| formula | space group | theory | bulk modulus [GPa] | experimental value |
|---|---|---|---|---|
| Mg2SiO4 | Cmc21 | r²SCAN | 190 | Mg2SiO4 (Pnma): bulk modulus = 128.6 GPa (300 K, adiabatic) |
| La4O4(SeO3)Se | P-1 | r²SCAN | 74 | - |
| SrCu2Al2Si | Cmmm | GGA-PBEsol | 88 | - |
| BeCoSbS2 | Pca21 | r²SCAN+rVV10 | 112 | - |
| rhombohedral InMoO3 | R3c | r²SCAN+U | 187 | - |
| monoclinic Tl2Sn2S5 | C2/c | r²SCAN+rVV10 | 35 | - |
| Rb3BaBi4O12 | P4/mmm | r²SCAN+rVV10 | 121 | - |
| hexagonal W2OsN | P-6m2 | r²SCAN | 392 | - |
| orthorhombic Li2BeGeS4 | C222_1 | r²SCAN | 46 | - |
| tetragonal Li2LaY2Ga | P4/mmm | r²SCAN | 35 | - |
| rhombohedral Mg2ZnN2 | R-3m | r²SCAN | 104 | - |
| tetragonal BeInCl2 | P-4m2 | r²SCAN | 14 | - |
| K3Nd4InTe8 | R-3m | r²SCAN+rVV10 | 31 | - |
| LiInSeS | P3m1 | r²SCAN | 46 | - |
| orthorhombic Ba2SrPbMn3O10 | Cmc2_1 | r²SCAN | 96 | - |
| YbSe2 | Pa-3 | r²SCAN | 49 | - |